formula & symmetry & experiment & method & r2SCAN electron-phonon coupling strength \\
\hline
Heusler Ni2ZrGa & - & electron–phonon coupling constant 0.551 (Heusler, by McMillan's formula, Coulomb constant set to 0.13) & linear response in r2SCAN & 1.78 \\
Ti2NbMo & Imm2 & - & linear response in r2SCAN & 1.01 \\